First-principles data

compound  symmetry  case  functional  remark  result
clean NiSi(010) slab (Miller indices referred to the Pnma cell with b shortest)  -  Cl atom (in CH3Cl2Si; bonded to Si) of reacted SiMeCl3 (split into CH3Cl2Si (on Ni and Si) and Cl (on Si)), coverage 0.89 per nm²  PBEsol ΔSCF on r²SCAN+rVV10 geometries  not checked against measurements; the thin slab distorts; the surface is metastable, as it has a lower form; other products may be lower  core-level Cl 2p3/2 binding-energy shift (relative to Cl bonded to Si in gaseous SiMeCl3, after adding the adsorbate-free surface's work function) -2.08 eV
gas-phase reaction Lu(OiPr)3 → Lu(OH)(OiPr)2 + propene  -  -  ωB97M-V//PBE0-D3(BJ)  not checked against measurements  single-step barrier height in enthalpy at 298 K 274.2 kJ/mol; activation Gibbs energy ΔG‡ at 298 K and 1 bar for a single step 278 kJ/mol; activation Gibbs energy ΔG‡ at 500 K and 1 bar for a single step 281 kJ/mol; activation Gibbs energy ΔG‡ at 700 K and 1 bar for a single step 284 kJ/mol
beta-Si3N4  P63/m, hexagonal  B_Si-O_N, charge 0, on the N site with 3 Si at 1.73 Å  DFT-r2SCAN  -  avg. Bader charge (3 N sites, 2.0 Å from defect center) -2.27 e; Bader charge of one Si atom 2.4 Å from the defect center 3.12 e; Bader charge of one Si atom 2.5 Å from the defect center 3.12 e; Bader charge of one N atom 2.9 Å from the defect center -2.31 e; avg. Bader charge (2 N sites, 3.1 Å from defect center) -2.31 e; Bader charge of one Si atom 3.2 Å from the defect center 3.08 e
clean TiN (100) facet  -  reaction Ru(dmbd)(CO)3 → Ru(dmbd)(CO)2* + CO* (Ru(dmbd)(CO)3 = tricarbonyl(2,3-dimethylbutadiene)ruthenium) at a full inhibitor layer of aniline (bound by aniline → C6H6N* + ½ H2; 4.5 per nm²), less one molecule per cell,, 1.78 nm² cell  rev-vdW-DF2//r²SCAN+rVV10  not checked against measurements  energy of the transition state with respect to the separated reactants 0.95 eV; activation energy from the adsorbed state 1.21 eV; TS energy on the inhibited surface relative to that on the uninhibited surface, each at its best site 1.51 eV; E(adsorbed products) − E(separated reactants) 0.89 eV
the reaction RhCl(PF3)2* + BH2* → Rh(PF3)2* + BH2Cl* on Rh(111)  -  -  optB88-vdW//rev-vdW-DF2  this method puts whole depositions too far uphill  reaction energy with each species adsorbed separately 0.36 eV
bare α-quartz SiO2(0001), closed by siloxane bridges  -  band of the Si-O stretch of O bonded to Hf and Si (mixed with the motion of the slab's own bonds; one mode per cell) at the reacting site after the step HfCl4 → HfCl3* + Cl*, 1.4 nm² cell  DFT-PBEsol  not checked against measurements; the product may have lower forms  surface-normal component of the infrared intensity per cell 200 km/mol
a single Cu adatom on Ta(110) with Ni in a quarter of its top layer  -  -  DFT-PBEsol  not checked against measurements; the added element's arrangement is assumed  lowest hopping diffusion barrier 0.616 eV; barrier for replacement of a surface-layer atom by the adatom (exchange process) 0.720 eV
polar orthorhombic (Pca21) Hf0.5Zr0.5O2 with In on 6.25% of the cation sites and Ta on 6.25% of the cation sites  -  stress-free, one quasi-random Hf14Zr14In2Ta2O64 cell, uniform polarization reversal through the tetragonal structure  DFT-PBEsol  not checked against measurements  barrier height for polarization switching 56.4 meV per formula unit; energy difference between the reversed and initial states at fixed dopant positions -1.8 meV per formula unit; ½ΔP on switching, c-axis component 54.0 μC cm⁻²
BaZrO3 perovskite  -  (110) film at 0% biaxial strain, space group C2/c  r²SCAN+rVV10  not checked against measurements; its symmetry isn't settled  effective coordination number (ECoN) of Zr 6; maximum displacement d_max of Zr from its ideal site 0.00 Å; maximum displacement d_max of O from its ideal site 0.09 Å
S at the Al site in the (111)-oriented Al3Sc/TiN coincidence-lattice interface with Ti-terminated TiN  -  one solute atom per 0.87 nm², matched at 1:4 surface cells, rotated by 0°, TiN strained by -3.4% and -3.4%  DFT-r2SCAN  not checked against measurements; an idealized interface, with no sites tried inside the TiN; the conductor would break within itself first  FS segregation energy on the TiN side of the fracture with respect to substitutional solute in bulk Al3Sc (negative favors segregation) -3.11 eV
amorphous In-Zn mixed oxide with a molar In-to-Zn ratio of 5:1  -  In atom (bonded to 5 O; 3.08 Å from the defect) at interstitial H (charge -1; as H on metal; nearest metals In at 1.9 Å, In at 1.9 Å, Zn at 2.8 Å, Zn at 2.9 Å and In at 3.1 Å)  DFT-r2SCAN  not checked against measurements; a learned potential made the glass; usually not the lowest form at this charge; includes a lasting rearrangement of the glass; without the cell's charged background, about 0.2 eV higher per unit of positive charge; with the core hole its sign may differ  initial-state In 1s binding energy relative to the average for indium in the defect-free film -0.14 eV; initial-state In 1s core-level binding energy shift relative to the same atom in the defect-free structure -0.03 eV
gas-phase reaction BCl(OiPr)2 → B(OiPr)2 + Cl  -  -  a collision-limit estimate on ωB97M-V//PBE0-D3(BJ)  not checked against measurements  log10(k∞,max/s⁻¹) at 200 °C -40.5; log10(k∞,max/s⁻¹) at 300 °C -30.4; log10(k∞,max/s⁻¹) at 400 °C -23.3
N in place of one Al atom 5.4 Å below the Al-terminated Al3Ti(110) surface  -  N relaxes off the site  RPBE on rescaled rev-vdW-DF2 geometries  the same calculation in rev-vdW-DF2 missed its lab check on pure metals  substitution energy E_sub with NH3 gas minus 3/2 H2 as the N reservoir and solid Al as the Al reservoir 1.86 eV
substitutional chlorine impurity (Cl_O) in amorphous In2O3  -  mean over sites, Fermi level at the conduction band minimum, against ½Cl2 and ½O2  DD-PBE0  a learned potential made the glass; not checked against measurements; some sites trap no further electrons  ΔEf (charge +1) 1.56 eV
amorphous In-Ga-Zn oxide (In:Ga:Zn = 2:2:1)  -  In atom (with a share of the trapped electrons; neighbours O at 2.13, 2.15, 2.16 and 2.44 Å; nearest metal Ga at 2.69 Å; 3.5 Å from the defect) at interstitial H (charge -1; as a hydroxyl; nearest metals Zn at 2.5 Å, In at 2.6 Å, In at 2.6 Å, Zn at 2.9 Å and Ga at 3.0 Å)  LAK ΔSCF on r²SCAN geometries  not checked against measurements; a learned potential made the glass; metals trap two of the electrons, and in HSE06 such forms are almost never as stable as charge +1; includes a lasting rearrangement of the glass; without the cell's charged background, about 0.2 eV higher per unit of positive charge  In 3d binding energy relative to the average for indium in the defect-free film -0.44 eV
layer of H adatoms on the (100) surface of HfN with mixed Hf-N termination  -  1.03 nm² cell  harmonic free energies on rev-vdW-DF2  not checked against measurements; rough, and ignores reactions  coverage in equilibrium with 10 Pa of H2 at 200 °C 0.0 per nm²; coverage in equilibrium with 10 Pa of H2 at 300 °C 0.0 per nm²; coverage in equilibrium with 10 Pa of H2 at 400 °C 0.0 per nm²
the gas-phase reaction Hacac → CH3C(O)CHCCH2 + H2O  -  Hacac: acetylacetone (enol)  ωB97M(2)//PBE0-D3(BJ)  not checked against measurements  enthalpy change for the reaction at 298 K 172.2 kJ/mol
hydrogen interstitial in low-density a-InGaZnO4 with a density of 5.53 g cm⁻³  -  charge +1, as a hydroxyl whose O is bonded to Zn at 2.09 Å, Ga at 2.11 Å, In at 2.15 Å, with the next O 1.74 Å from H  DFT-r2SCAN  a learned potential made the glass; this method's wavenumbers just missed their lab check  ω(O-H), harmonic stretch 3206 cm⁻¹; oxygen–hydrogen bond length 0.993 Å; QTAIM charge of H 0.63 e
otherwise H-terminated 4H-SiC(000-1) with bilayer steps  -  reaction SiH2(g) → SiH2* (addition to dangling bonds; the Si atom bridges the two sites) at an atom of a step's edge and a top atom bonded to it (bare Si and bare C), 2.62 nm² cell  rev-vdW-DF2//r²SCAN+rVV10  not checked against measurements; a structure isn't fully relaxed  energy of reaction, from isolated reactants to product -3.18 eV
GeSi3  P-4m2, tetragonal  point defect Cu_i, an ordered alloy  DD-RSH-CAM  -  nearest-neighbour Cu–Si distance, charge state +1 2.46 Å; nearest-neighbour Cu–Si distance, charge state 0 2.40 Å
initially bare Al(111), after adsorbing 10.9 F per nm²  -  reaction F(g) → F(surface), 0.83 nm² cell  rev-vdW-DF2//r²SCAN+rVV10  r2SCAN+rVV10 missed its lab check; a rebuilt layer, which a real surface needn't reach  average reaction energy from zero to this coverage -5.61 eV
hydroxylated wurtzite ZnO(0001), with 5.6 bridging OH per nm²  -  surface Zn atom (bonded to 4 O, and to Cl of the adsorbate; 1.0 Å below the adsorbate-free surface's top heavy atom) beside the adsorbed product of the step O-H* + MoO2Cl2 → O-MoO2Cl* + HCl, coverage 0.92 per nm²  r²SCAN+rVV10  the slab has an unscreened polarization field; the product may have lower forms  shortest Zn–O bond length 1.99 Å; longest Zn-O bond distance 2.23 Å; Zn–Cl bond length to the adsorbate 2.44 Å
wurtzite Al0.67Sc0.33N with Gd on 4.17% of the cation sites  -  stress-free, one quasi-random Al30Sc16Gd2N48 cell, uniform polarization reversal through the layered hexagonal structure  DFT (LDA)  the same calculation in r2SCAN+rVV10 missed its lab check; real films switch at far lower fields  forward intrinsic coercive field (maximum-slope estimate from the switching path) 8.8 MV/cm; ideal coercive field from the steepest point of the switching energy profile, backward 9.5 MV/cm
interstitial O in amorphous In-Ga-Zn-O with an In:Ga:Zn atomic ratio of 2:1:1  -  at a site where it rests at charge 0 as a peroxide ion, with O bonded to Zn at 2.06 Å, In at 2.18 Å, In at 2.40 Å, and O bonded to In at 2.16 Å, In at 2.19 Å, Zn at 2.28 Å, Fermi level at the conduction band minimum, against ½O2  HISS  a learned potential made the glass; not checked against measurements, and a related check on crystals missed; one site in one model  ΔEf (charge 0) 0.89 eV; ΔEf (charge -2) -1.53 eV
the coincidence interface of tetragonal MoSi2(110) with Si-terminated 3C-SiC(111)  -  matched at 4:9 surface cells, rotated by 0.1°, SiC strained by -2% and -2.3%  DFT-PBEsol  the same calculation in r2SCAN missed its lab check; an idealized interface  Wad 3.77 J/m^2
a-InGaZnO (In:Ga:Zn = 4:2:3)  -  O atom (neighbours Ga at 1.87 Å (which has 4 O), In at 2.04 Å (5 O), In at 2.19 Å (6 O)), defect-free, quenched sample 1, 1 eV broadening, energy scale calibrated to ZnO's measured peak  r²SCAN with half a core hole  not checked against measurements; a learned potential made the glass  maximum cross-section σ_max of the 1st of 3 O K-edge absorption peaks 0.93 Mb; O K-edge absorption cross section at the 2nd of 3 peaks 1.07 Mb; O K-edge XANES peak cross-section (peak 3 of 3) 1.06 Mb
Ru  P63/mmc, hexagonal  under a constant hydrostatic pressure of 8 GPa, in tension along [0001], other stresses relaxed, stress and strain counted from the hydrostatic state  DFT-PBEsol  not checked against measurements; in r2SCAN an instability sets in before the peak  ideal tensile strength σ_ideal at the first Cauchy stress maximum 60.7 GPa; engineering strain corresponding to the ideal tensile strength 17.5 %
amorphous In-Zn mixed oxide with a molar In-to-Zn ratio of 1:1  -  Zn atom (bonded to 4 O; 2.78 Å from the defect) at interstitial H (charge -1; as H on metal; nearest metals Zn at 1.7 Å, In at 1.8 Å, Zn at 2.7 Å, Zn at 2.8 Å and Zn at 2.8 Å)  HSE06 on r²SCAN geometries  such values missed their lab check; a learned potential made the glass; usually not the lowest form at this charge  C_Q (e²qQ/h) of ⁶⁷Zn 23.3 MHz
hydroxylated m-HfO2(-111) (2.3 terminal OH and 2.3 μ-OH per nm²)  -  band of the O-H stretch of OH bonded to Hf (one mode per cell) at the reacting site before the step O-H* + SiMe3(NMe2) → O-SiMe3* + HNMe2, 1.3 nm² cell  r²SCAN+rVV10  such values missed their lab check in r2SCAN+rVV10  harm. freq. 3809 cm⁻¹; anharmonic vibrational frequency in the Morse approximation 3623 cm⁻¹; ν̃_harm with H replaced by ²H 2772 cm⁻¹
subsurface interstitial H under the Ir(100) surface  -  1.7 H atoms/nm², most stable site up to 2.15 Å deep  BEEF-vdW on rescaled rev-vdW-DF2 geometries  the same calculation in rev-vdW-DF2 missed its lab check on pure metals; the real surface reconstructs, unlike this one  absorption energy per H atom with respect to H2 gas (negative when exothermic) 1.22 eV
bare W(110)  -  reaction Si2Cl6 → Si2Cl3* + Cl* + Cl* + Cl* (in which further bonds part too), 1.13 nm² cell, gas at 10 Pa  transition-state theory on r²SCAN+rVV10  this method missed its lab check on sticking probabilities; a lower, reacted state exists  Arrhenius activation energy Ea with the adsorbed state as initial state, T = 250 °C 0.12 eV; log10 of the first-order pre-exponential factor for reaction of the adsorbed species in s⁻¹ at 250 °C 12.3; log10[k(250 °C)/s⁻¹] for the adsorbed precursor state reacting 11.1; log10 of the reactive sticking coefficient at 250 °C 0.0
Ta3N5  Cmcm, orthorhombic  point defect B_N, on the 4c site with 4 Ta neighbours at a mean 2.14 Å  DD-RSH-CAM  a lower state may be missing; a further charge may be stable  upper limit of the stable charge-state range 6 e; minimum stable charge q_min 0.00 e